formula	system	functional	remark	result
gas-phase dissociative electron attachment e⁻ + Te(NH2)(OtBu) → Te(NH2) + OtBu⁻	-	B2GP-PLYP-D3(BJ)//ωB97X-D3(BJ)	not checked against measurements	thermodynamic threshold (T = 0 K) 0.61 eV
adsorbed Re cluster of size n = 2 on Rh(111)	lowest flat-lying form	DFT-PBEsol	-	r_min(Re-Re) within the cluster 2.29 Å; shortest distance to a surface Rh atom 2.32 Å; cluster net charge from Bader analysis 0.57 e; cluster net spin magnetic moment from Hirshfeld analysis 0.0 Bohr magnetons; E_adh, frozen free-cluster reference (positive = bound) 9.29 eV
single-layer WS2 with an amorphous HfO2 overlayer	W atom (bonded to 5 S at 2.37 to 2.42 Å; 2.4 Å from the defect's centre; 3.0 Å into the monolayer WS2 from the other interface) at an S vacancy (charge -1; spin moment 1 μB; 1.5 Å into the monolayer WS2 from the interface) in a stack	HSE06 ΔSCF on HSE06+D3(BJ) geometries	atoms' shifts narrowly missed their lab check; one small model of the interface; the mean of any spin-split line	W 4f core-level shift relative to the same atom in the defect-free structure -0.89 eV
diamond:As (Fd-3m host, 1.56% As occupancy of the C sites, 2.8×10²¹ dopants per cm³)	periodic array of neutral dopants, at the undoped r2SCAN lattice, no spin-orbit coupling	TASK on r2SCAN geometries	not checked against measurements	electron Fermi energy (EF − Ec) from the unperturbed host band structure at the same carrier concentration 0.440 eV; density of states at EF with the host bands unperturbed and EF shifted to give the same electron concentration 1e+22 per eV per cm³